We ran SevenNet-0 (machine-learned potential) on zirconium at the vanadium position (site 2 of 2) in V4InC2Sb in P-6m2 (1 in every 16 substituted) and found that its energy of substitution is -0.47 eV.
When tellurium at the antimony position (site 5 of 7) in indium gallium antimonide In2Ga5Sb7 in P1 (1 in every 14 substituted) is calculated with DFT-HSE06 (remark: doubtful), the energy of substitution is 0.46 eV.